Computed values

When Ga_Si (site 4 of 5) in ordered Ge0.5Si2.5N4 [Pm] (1/10 substitution) is calculated with LDA (remark: doubtful: it includes the strain energy of another functional's geometry), the ΔE_sub is 3.82 eV.
We ran PBEsol+D3(BJ) on C_N in w-BN (1/18 substitution) (remark: doubtful: it includes the strain energy of another functional's geometry) and found that its ΔE_sub is 5.27 eV.
When Ge_Si in Si2N2O [Cmc21] (1/12 substitution) is calculated with PET-OMat-S (machine-learned potential), the ΔE_sub is 2.84 eV.
We ran GGA-PBE on In_Zn in Li4H3ZnN3 [Imm2] (1/4 substitution) and found that its ΔE_sub is 1.84 eV.
We ran r²SCAN on Ge substituting for Sb in Ga4Al2As5Sb [Pm] (1 in 4) (remark: doubtful) and found that its ΔE_sub is 0.77 eV.
When Fe_Sn in ordered Sn0.5Ge0.5Se2 [I-4] (1/5 substitution) is calculated with GGA-PBE, the ΔE_sub is 1.30 eV.
When Sb_Pb in β-PbO [Pbcm] (1/16 substitution) is calculated with PET-OMat-S (machine-learned potential) (remark: doubtful: it includes the strain energy of another functional's geometry), the ΔE_sub is 0.09 eV.
We ran PET-OMAD-S (machine-learned potential) on Ge substituting for P (next to 3 Ga and 1 In) in InGa2P3 [Cm] (under -3.6% of biaxial strain in the (11-20) plane ({110} on the underlying cubic axes), 1 in 12) and found that its ΔE_sub is 1.31 eV.
When Pb_In in AlInScN3 [P3m1] (1/4 substitution) is calculated with LDA, the ΔE_sub is 2.79 eV.
When I_S (site 4 of 5) in Sn2TaS5Se [P3m1] (1/20 substitution) is calculated with PBE+D3(BJ), the ΔE_sub is 0.22 eV.
When Mg_Ga (site 2 of 2) in Al3Ga2InN6 [P1] (1/4 substitution) is calculated with PBE+D3(BJ) (remark: doubtful: it includes the strain energy of another functional's geometry), the ΔE_sub is 1.14 eV.
We ran PET-OMat-S (machine-learned potential) on Si_Al in AlInO3 [R3c] (1/8 substitution) and found that its ΔE_sub is 2.14 eV.
We ran GGA-PBE on Pb_Ga (site 2 of 2) in ordered Ga0.75Al0.25P [Amm2] (1/12 substitution) and found that its ΔE_sub is 2.23 eV.
When Zr_Sc in InAlGaScO6 [R3] (1/4 substitution) is calculated with MACE-MPA-0 (machine-learned potential), the ΔE_sub is 0.36 eV.
When Fe_Ga (4-fold site) in Al2Ga2N3As [P3m1] (1/8 substitution) is calculated with MACE-MPA-0 (machine-learned potential), the ΔE_sub is 1.78 eV.
When C_N (next to 3 Si) in Zr3Si3N8 [R3] (1/16 substitution) is calculated with GGA-PBE (remark: doubtful: it includes the strain energy of another functional's geometry), the ΔE_sub is 2.46 eV.
We ran r²SCAN on As_Ge (next to 1 Ge, 1 Si and 2 Sn) in Si6Ge3CSn2 [P1] (1/12 substitution) (remark: doubtful: it includes the strain energy of another functional's geometry) and found that its ΔE_sub is -0.16 eV.
When Na_Sn in SnPb2Se2Te [C2/m] (1/5 substitution) is calculated with PET-MAD-S 1.6 (machine-learned potential), the ΔE_sub is -1.75 eV.
When C_N (site 1 of 4) in ordered Ga0.75Al0.25N [P3m1] (1/16 substitution) is calculated with GGA-PBE (remark: doubtful: it includes the strain energy of another functional's geometry), the ΔE_sub is 3.70 eV.
When N_S in GaZnPS [R3m] (1/7 substitution) is calculated with GGA-PBEsol, the ΔE_sub is 2.32 eV.
We ran SevenNet-0 (machine-learned potential) on Ga_Al (11-fold site) in Al3Pt2 [P-3m1] (-0.8% (0001) epitaxial strain, dopant fraction 1/27) and found that its ΔE_sub is 0.55 eV.
When P_S (site 5 of 6) in MoW3S6Se2 [Pm] (1/12 substitution) is calculated with GGA-PBE (remark: doubtful: it includes the strain energy of another functional's geometry), the ΔE_sub is 1.55 eV.
When Sb_Sn (site 1 of 2) in ordered Sn0.5Si0.5C [P3m1] (1/8 substitution) is calculated with PBE+D3(BJ), the ΔE_sub is 1.73 eV.
When Ga_Sn in stannite-type SnZnCu2S4 (1/4 substitution) is calculated with MACE-MPA-0+D3(BJ) (machine-learned potential), the ΔE_sub is -0.74 eV.
When Zn_Cd (4-fold site) in Sc2CdO4 [R3m] (1/4 substitution) is calculated with PET-OMAD-S+D3(BJ) (machine-learned potential), the ΔE_sub is -0.74 eV.
We ran GGA-PBE on Sb_Si in ordered Ge0.5Si0.5O2 [I-4] (1/5 substitution) (remark: doubtful) and found that its ΔE_sub is 5.61 eV.
We ran PBE+D3(BJ) on Ga_Si in SiC [R3m] (-1% (111) epitaxial strain, dopant fraction 1/16) (remark: doubtful: it includes the strain energy of another functional's geometry) and found that its ΔE_sub is 2.68 eV.
We ran r²SCAN on P_S in stannite SnCdCu2S4 (1/16 substitution) and found that its ΔE_sub is 1.28 eV.
We ran MACE-MPA-0 (machine-learned potential) on Pb_Al in AlGaO3 [R32] (1/8 substitution) and found that its ΔE_sub is 7.29 eV.
When Bi_Te in trigonal Te (1/27 substitution) is calculated with revTPSS (remark: doubtful: it includes the strain energy of another functional's geometry), the ΔE_sub is -0.12 eV.
When S_N (site 3 of 4) in alpha-Ge3N4 (1/16 substitution) is calculated with GGA-PBE (remark: doubtful: it includes the strain energy of another functional's geometry), the ΔE_sub is 2.29 eV.
We ran rev-vdW-DF2 on Zn_Sb in BiSbSeTe2 [R3m] (1/7 substitution) (remark: doubtful) and found that its ΔE_sub is 0.36 eV.